Simulation summary

Within PBEsol, a neutral N vacancy defect (site 1 of 2) in β-Ge$_3$N$_4$ (28-atom simulation cell, Ge-rich chemical potentials) is found to have a ΔE$_f$ of 2.54 eV.
Within LDA, a neutral Li vacancy defect in Li$_6$VCl$_8$ Suzuki phase (30 atoms per supercell, pure elements as reference) is found to have a ΔE$_f$ of 2.06 eV.
A neutral Ga antisite on the Sb site in CuAu-I-type GaAs$_{0.5}$Sb$_{0.5}$ (biaxially strained by +2.4% in the (001) plane, supercell of 32 atoms, pure-element chemical potentials) was studied in LDA (remark: doubtful: it includes the strain energy of another functional's geometry), where its ΔE$_f$ equals 1.45 eV.
Within PBE, a neutral K antisite on the Na site in ordered K$_{0.5}$Na$_{0.5}$I in R-3m (28 atoms per supercell, pure elements as reference) (remark: doubtful: it includes the strain energy of another functional's geometry) is found to have a ΔE$_f$ of -0.25 eV.
Within PET-OMAD-S (machine-learned potential), a neutral Nb vacancy defect (site 3 of 3) in ordered Ta$_{0.25}$Nb$_{0.75}$S$_2$ in P2/m (24 atoms per supercell, pure elements as reference) (remark: doubtful: it includes the strain energy of another functional's geometry) is found to have a ΔE$_f$ of 4.97 eV.
Within PBEsol, a neutral Ge antisite on the Si site in zinc-blende Si$_{0.5}$Ge$_{0.5}$ (32-atom simulation cell, Ge-rich chemical potentials) is found to have a ΔE$_f$ of 0.01 eV.
A neutral Mg vacancy defect in trirutile MgTa$_2$O$_6$ (36 atoms per supercell, pure elements as reference) was studied in SevenNet-0 (machine-learned potential), where its ΔE$_f$ equals 8.34 eV.
The neutral Au self-interstitial in Cu3Au-type PdAu$_3$ (32-atom simulation cell, Pd-rich chemical potentials) was studied in r2SCAN (remark: doubtful: it includes the strain energy of another functional's geometry), where its ΔE$_f$ equals 3.27 eV.